First-principles data

## BN in F4̄3m, N PKA, [-0.2 -1 -0.57] recoil in a 184-atom cell at 0 K, 4-fold B coordination, launched 29° from the vector to a bonded neighbour, initial line of flight passing 0.8 Å from the B atom 1.4 Å ahead
PBEsol molecular dynamics results
remark: not checked against measurements
Ed (any lasting lattice damage): 31.1 eV

## Si₂N₂O, Si PKA, sinoite structure, c < b < a, PKA bonded to 3 N and 1 O, 200-atom cell, 0 K, recoil along [0.4 -1 0.14], 32° from the nearest bond direction, impact parameter 0.5 Å to the Si atom 3.0 Å ahead
r²SCAN molecular dynamics results
remark: this method missed its lab check in oxides
Ed (any lasting lattice damage): 53.8 eV
threshold displacement energy for Frenkel pair formation (not necessarily involving the struck atom): 59.0 eV

## InP in F-43m, recoiling P atom, bonded to 4 In, 144-atom cell at 0 K, kicked about 3° off [111], 68° from pointing at a bonded neighbour, on a line that passes 2.2 Å from the In atom 4.4 Å ahead
r²SCAN molecular dynamics results
remark: not checked against measurements
Ed (any lasting lattice damage): 8.69 eV
threshold displacement energy for Frenkel pair formation (not necessarily involving the struck atom): 8.69 eV

## WSe₂, W PKA, 2H phase, Se coordination 6, 150 atoms, 0 K, r2SCAN+rVV10 a and c, Miller-Bravais recoil direction [-0.32 1 -0.68 -0.47], 16° from the nearest bond, impact parameter 0.7 Å relative to the Se atom 2.4 Å ahead
r²SCAN molecular dynamics results
remark: not checked against measurements; the damage lies in a narrow window, as a stronger kick left none
Ed (any lasting lattice damage): 28.4 eV